1. B2 LiMg: DFT (LDA) (remark: doubtful: the cell and its end members may not have kept one structure) mixing enthalpy (reference states: Li and Mg, both in space group Im-3m) -90.62 meV per atom